* Ta7Mo [Im-3m]: r2SCAN ΔEf -0.03 eV atom⁻¹